Crystal	Case	Functional	Remark	Result
amorphous InGaZnO4	O atom (bonded to 1 In and 2 Ga; 3.54 Å from the defect) at interstitial H (charge +1; as a hydroxyl; nearest metals Zn at 2.5 Å, Ga at 2.5 Å, In at 2.6 Å, In at 3.4 Å and In at 3.4 Å)	r2SCAN	not checked against measurements; a learned potential made the glass; without the cell's charged background, about 0.2 eV higher per unit of positive charge; with the core hole its sign may differ	O 1s BE shift (initial state only) vs. mean O BE of the defect-free film 0.03 eV; initial-state O 1s core-level binding energy shift relative to the same atom in the defect-free structure 0.26 eV
rearranged form of amorphous SiO2 with OH, then modified (added HF: 0.7 per nm²)	recoil ejection of F from the surface, single trajectory, F bonded to 1 surface Si atom and 1.47 Å lower than the highest atom, given 9.178 eV of kinetic energy along the outward normal, 1.45 nm² supercell, T = 0 K	r2SCAN molecular dynamics	a learned potential made the glass	site-projected magnetic moment of the F (atomic spheres) at 5.75 fs 0.00 μ_B; site-projected magnetic moment of the F (atomic spheres) at 12.3 fs 0.00 μ_B; site-projected magnetic moment of the F (atomic spheres) at 18.69 fs 0.00 μ_B; site-projected magnetic moment of the F (atomic spheres) at 27.52 fs 0.41 μ_B; site-projected magnetic moment of the F (atomic spheres) at 38.02 fs 0.53 μ_B; site-projected magnetic moment of the F (atomic spheres) at 50.02 fs 0.53 μ_B